DFT results

compound; system; theory; remark; final-state energy minus the summed energies of the separate neutral passivated site and gas-phase H₂O molecule [eV]
Si dangling bond back-bonded to three Si atoms near the Al₂O₃/Si(001) interface; 0.5 Å into the Si from interface 2, the lower (001) face of Si against Al2O3, total charge 0, reaction: among the atoms of Si-Cl + H2O, a step that breaks Si-Cl, Al-O and O-H and forms Si-O, Al-Cl and O-H; HISS; "one path at one site in one model; the products have a lower arrangement; not checked against measurements"; -0.28